Co on Mo's site in free-standing monolayer 2H-MoSe2; rev-vdW-DF2; most stable charge with Fermi level in mid gap 0.00 e
InGaZnO4 in the amorphous state, O atom (neighbours Ga at 1.85 Å (which has 4 O), Ga at 1.85 Å (3 O), In at 2.14 Å (5 O); 2.66 Å from the defect) at an O vacancy (charge +1; the missing O was bonded to 1 In, 1 Ga and 1 Zn; nearest metals Zn at 1.9 Å, Ga at 2.0 Å, In at 2.6 Å, Ga at 2.6 Å and In at 2.9 Å); LAK on r2SCAN geometries (remark: a learned potential made the glass; it may ionize in a larger cell; this form is never the stable one in HSE06); net s spin on the atom (in its PAW sphere) 0.006 electrons; net p spin on the atom (in its PAW sphere) 0.052 electrons
freestanding (111)-oriented monoclinic Hf0.5Zr0.5O2 (P21/c) thin film with a thickness of 3 cation layers, alternating Hf and Zr planes, bare surfaces; PBEsol on r2SCAN+rVV10 geometries (remark: not checked against measurements); surface energy (mean of both faces) 1.32 J/m²; energy relative to the bulk monoclinic (P21/c) phase 674.1 meV per cation; magnitude of the difference between its faces' vacuum levels 0.01 eV
aqueous-phase reaction between H2O2 and Zr(OH)3(OZrF3) forming ZrF3(OOH) and Zr(OH)4, in pure water, 1 M undissociated molecules, continuum solvation only; ωB97M-V/C-PCM//B3LYP-D4 (remark: checked against only a few measurements); Gibbs energy of reaction at 25 °C 8.6 kJ/mol
AlEt3 adsorbed on bare TiN(100), molecular adsorption, coverage 0.86 nm⁻²; vdW-DF2; shortest bond from adsorbate Al to surface N 2.00 Å
reaction ScCp3(g) + 6 Al(CH3)3(g) → Al3Sc(s) + 3 AlCp(g) + 18 CH3(g); ωB97M(2) with measured sublimation enthalpies and rev-vdW-DF2's formation energy of the solid (remark: the same calculation in ωB97M-V missed its lab check); reaction enthalpy at 298 K 35.07 eV
gaseous ZnEtI, name: ethyliodozinc; ωB97X-D3(BJ); Zn-C distance (center to ligand) 1.945 Å; Zn-I distance 2.419 Å; C-Zn-I angle 180 degrees
4H-SiC, Sb-for-C substitution, polytype 4H, h site of the C sublattice, defect charge +1; PBEsol (partly with r2SCAN force constants) + T-matrix (remark: not checked against measurements; the defect's scattering is probably a little low; a weak resonance can come from the cell's size; from a small supercell, whose images affect the defect strongly); resonant phonon-scattering frequency 3.8 THz
Ge, pair made of H in an interstitial position and a Ge vacancy, spin state with total moment 1 μB for defect charge 0 and 0 μB for defect charge -1; DD-r2SCAN + one-dimensional multiphonon theory with HSE06 coupling (remark: the spin is unsure; a lower electronic state was found; from an extrapolated curve; near or past the s-wave limit, so it only shows fast capture; such values missed their lab check badly, and real capture can be far faster); direct multiphonon capture cross-section at 300 K (hole capture at charge -1) 7.2e-14 cm²
AlN, C-for-N substitution, charge 0, spin 1/2, about Cs symmetry, nucleus: Al with 3 N at 1.89 Å and 1 C at 1.93 Å, 1.93 Å from the atom with the most spin; PBEsol on HSE06 geometries; quadrupole coupling eQVzz/h of ²⁷Al -5.18 MHz; net spin on the atom (in its Voronoi cell) 0.005 electrons
Ba-substituted perovskite SrZrO3 (6 Ba on Sr sites per 8 formula units), one SQS supercell relaxed to zero stress, P21/m symmetry, a_pc ≤ b_pc ≤ c_pc, monodomain, fixed-strain response at T = 0 K; LDA (remark: the same calculation in r2SCAN+rVV10 missed its lab check); mean static permittivity 44.1; static permittivity along a 45.7; static permittivity along b 46.8; static permittivity along c 39.8
In-Zn-O in the amorphous phase (In:Zn at. ratio 5:1), In atom (bonded to 6 O; 3.96 Å from the defect) at interstitial H (charge -1; as H on metal; nearest metals In at 1.9 Å, In at 2.0 Å, In at 2.7 Å, In at 2.9 Å and In at 3.4 Å); r2SCAN (remark: not checked against measurements; a learned potential made the glass; usually not the lowest form at this charge; includes a lasting rearrangement of the glass; without the cell's charged background, about 0.2 eV higher per unit of positive charge; with the core hole its sign may differ); initial-state In 1s binding-energy shift (relative to its element's mean in the defect-free film) -0.44 eV; initial-state In 1s binding-energy shift (relative to the same atom without the defect) -0.01 eV
the fourth intermediate in the aqueous cleavage of the Si-O bond of Si(OSiH3)F2-OSiH3 (a cluster model of SiO2) by water (helped by HF), 3 further explicit waters, etchant at 1 mol/L, associative path; at this point: adduct; B3LYP-D4/C-PCM; Si-O distance (bond to the leaving group) 1.942 Å
Ge (Fd-3m) with In on 0.781% of the Ge sites (3.4×10²⁰ cm⁻³), periodic array of neutral dopants, at the undoped r2SCAN lattice, no spin-orbit coupling, conduction band edge taken at L; r2SCAN (remark: not checked against measurements); number of free holes per dopant 1
V_O defect in the interface region of a-Al2O3 on a-InGaZn4O7, z = 2.2 Å into a-InGaZn4O7 (z = 0 at interface 1), bonding neighbors: 4 Zn; r2SCAN (remark: one site in one model; the glass itself may hold the carrier; a lower structure may be missing; the same calculation in HSE06 missed its lab check); transition level above valence band of amorphous InGaZn4O7 (+2/0) 0.98 eV
BuPO3H2 adsorbed on α-cristobalite SiO2(101) with 4.9 single silanols per nm², molecular adsorption, coverage 0.61 nm⁻²; r2SCAN+rVV10; deformation energy of the surface 0.40 eV; deformation energy of the adsorbate 0.22 eV; interaction energy of the deformed adsorbate and surface -2.02 eV; nonlocal dispersion term of the adsorption energy -0.30 eV
amorphous TiO2 film surface with an areal OH density of 4.1/nm², reaction O-H* + HfCl4 → O-HfCl3* + HCl at a full inhibitor layer of 3-hexyne (bound by hexyne + H* → C6H11*; 2.7 per nm²), less one molecule per cell,, 10 Pa gas pressure, 1.46 nm² cell; transition-state theory on HSE06-D3(BJ)//r2SCAN+rVV10 (remark: not checked against measurements; an unconfirmed saddle; one patch of a glass that a learned potential made; the separated products may be too high; with estimated vibrations); log10 of the net rate per site in s⁻¹, ignoring competing reactions (150 °C) -2.7; log10 of the net rate per site in s⁻¹, ignoring competing reactions (250 °C) 0.6; log10 of the net rate per site in s⁻¹, ignoring competing reactions (350 °C) 2.8
gaseous CCl2, name: dichloromethylene; B2GP-PLYP-D3(BJ)//ωB97X-D3(BJ); vertical ionization energy 9.90 eV; adiabatic ionization energy 9.02 eV; adiabatic electron affinity 1.62 eV
one Ag atom on free-standing monolayer 1T-PtS2 with one S vacancy in the upper face, where it lands from below; r2SCAN+rVV10; Bader charge of Ag 0.50 e; Hirshfeld moment of Ag 0.03 μB; net spin moment 1 μB; shortest Ag-S distance 2.40 Å; shortest Ag-Pt distance 2.78 Å
NH2/NH-terminated amorphous Si3N4 (4.3 NH2/nm², 4.3 NH/nm²), reaction N-H* + HfCp2Cl2 → N-Hf(C5H5)2Cl* + HCl (HfCp2Cl2 = dichlorobis(cyclopentadienyl)hafnium) at a full inhibitor layer of acetylacetone (enol) (bound by Hacac + NH2* → C5H7O2* + NH3; 3.4 per nm²), surface cell area 1.16 nm²; HSE06-D3(BJ)//r2SCAN+rVV10 (remark: not checked against measurements; from a constrained structure, not a true saddle; its edge-sharing tetrahedra may be unusually reactive; one patch of a glass that a learned potential made; the slab has a lower form); transition-state energy (relative to the separated reactants) 8.34 eV; activation barrier (from the adsorbed state) 9.15 eV; shift of the transition-state energy by the inhibitor (inhibited less uninhibited surface, each at its best site) 8.54 eV
TiB2 [P6/mmm], Ni migration by the vacancy mechanism, on Ti's site, paired with a vacancy of Ti; r2SCAN; Bader charge of Ni (in the lowest state) 0.47 e; magnetic moment of Ni (in the lowest state) 0.48 μB; relaxation volume (in the lowest state) -2.8 Å³; shortest Ni-B distance (in the lowest state) 2.23 Å
bare Ru(0001), tetrakis(dimethylamido)titanium adsorbed on a full inhibitor layer of aniline (bound by aniline → C6H6N* + ½ H2; 1.9 per nm²), 1.57 nm² cell; transition-state theory on optB88-vdW//r2SCAN+rVV10 (remark: not checked against measurements; with estimated vibrations); Arrhenius activation energy of molecular desorption (250 °C) 0.99 eV; log10 of the rate constant of molecular desorption in s⁻¹ (150 °C) 7.1; log10 of the rate constant of molecular desorption in s⁻¹ (250 °C) 9.3; log10 of the rate constant of molecular desorption in s⁻¹ (350 °C) 10.8
Hf in place of one Al atom 5.5 Å below the Al-terminated γ-TiAl(110) surface, indices of the four-atom cell; r2SCAN+rVV10 on rescaled rev-vdW-DF2 geometries (remark: the same calculation in rev-vdW-DF2 missed its lab check on pure metals; the slab may have a lower magnetic state); substitution energy (Hf taken from solid Hf, Al returned to solid Al) 1.60 eV
the gas-phase oxidative addition WCp2 + HCl → WHCp2Cl; transition-state theory with Eckart tunneling on PW6B95-D3(BJ)//ωB97X-D3(BJ) (remark: the same calculation in ωB97M-V missed its lab check on rates; needs a change of spin, so may be far slower; overstated, as the saddle lies below the reactants; may be far slower at low pressure; strong spin-orbit coupling is left out); log10 of the rate constant in cm³ molecule⁻¹ s⁻¹ (100 °C, triplet path, high-pressure limit) -11.0; log10 of the rate constant in cm³ molecule⁻¹ s⁻¹ (200 °C, triplet path, high-pressure limit) -11.5; log10 of the rate constant in cm³ molecule⁻¹ s⁻¹ (300 °C, triplet path, high-pressure limit) -11.7; log10 of the rate constant in cm³ molecule⁻¹ s⁻¹ (400 °C, triplet path, high-pressure limit) -11.9